First-principles data

Se8Sn3Ti, sheet | DFT-PBEsol | mean distance to the nearest neighbour: 2.640 Å | height between the outermost atoms: 3.211 Å | lattice constant a: 3.705 Å | lattice constant b: 13.11 Å | mean distance from the Ti site to its 6 nearest neighbours: 2.576 Å